{"formula": "hexagonal gallium nitride", "case": "manganese-nitrogen pair (Mn_Ga–Nᵢ), charge 0, spin 5/2, about C1 symmetry, nucleus: Ga with 4 N at 1.93 to 1.96 Å, 3.1 Å from the atom with the most spin", "xc": "HSE", "remark": "a state with opposed spins is lower; not HSE06's ground state; the isotropic part lacks core polarization", "principal ⁶⁹Ga hyperfine value (smallest in size) [MHz]": 8.84, "principal ⁶⁹Ga hyperfine value (middle in size) [MHz]": 9.24, "principal ⁶⁹Ga hyperfine value (largest in size) [MHz]": 11.4}